Formula, Case, Functional, Result
gaseous CoCl2(NMe3), name: dichloro(trimethylamine)cobalt, ωB97X-D3(BJ), Hirshfeld charge on the Co atom 0.34 e; least positive Hirshfeld charge on one Cl atom -0.32 e; most positive Hirshfeld charge on one Cl atom -0.31 e; Hirshfeld charge on the trimethylamine ligand 0.29 e; Hirshfeld spin population on the Co atom 2.67; lowest Hirshfeld spin population on one Cl atom 0.11
gaseous Co(C2Me2)(CO)(NO)⁺, "doublet, cation of: (2-butyne)(carbonyl)(nitrosyl)cobalt", ωB97X-D3(BJ), Hirshfeld charge on the Co atom 0.29 e; Hirshfeld charge on the 2-butyne ligand 0.38 e; Hirshfeld charge on the carbonyl ligand 0.21 e; Hirshfeld charge on the nitrosyl ligand 0.12 e; Hirshfeld spin population on the Co atom 1.84; Hirshfeld spin population on the 2-butyne ligand 0.06
gaseous CoO(OH)2⁺, "triplet, rearranged, cation of: dihydroxooxocobalt", ωB97X-D3(BJ), Hirshfeld charge on the Co atom 0.75 e; Hirshfeld spin population on the Co atom 2.66
gaseous CoCp(PH3)⁻, "doublet, anion of: (cyclopentadienyl)(phosphine)cobalt", ωB97X-D3(BJ), Hirshfeld charge on the Co atom -0.20 e; Hirshfeld charge on the cyclopentadienyl ligand -0.56 e; Hirshfeld charge on the phosphine ligand -0.24 e; Hirshfeld spin population on the Co atom 1.14; Hirshfeld spin population on the cyclopentadienyl ligand 0.01; Hirshfeld spin population on the phosphine ligand -0.15
gaseous Co(OAc)⁻, "quartet, rearranged, anion of: (acetato)cobalt", ωB97X-D3(BJ), Hirshfeld charge on the Co atom -0.38 e; Hirshfeld spin population on the Co atom 2.93
gaseous Co(CO)(NO)(OH2)⁻, "doublet, in loosely held pieces, anion of: aqua(carbonyl)(nitrosyl)cobalt", ωB97X-D3(BJ), Hirshfeld charge on the Co atom -0.12 e; Hirshfeld spin population on the Co atom -1.16
gaseous CoH2F⁺, "quartet, rearranged, cation of: fluorodihydridocobalt", ωB97X-D3(BJ), Hirshfeld charge on the Co atom 0.95 e; Hirshfeld charge on each H atom 0.13 e; Hirshfeld charge on the F atom -0.20 e; Hirshfeld spin population on the Co atom 2.76; Hirshfeld spin population on each H atom 0.01; Hirshfeld spin population on the F atom 0.22
gaseous CoOI, name: iodooxocobalt, ωB97X-D3(BJ), Hirshfeld charge on the Co atom 0.50 e; Hirshfeld charge on the O atom -0.28 e; Hirshfeld charge on the I atom -0.21 e; Hirshfeld spin population on the Co atom 2.87; Hirshfeld spin population on the O atom 1.02; Hirshfeld spin population on the I atom 0.11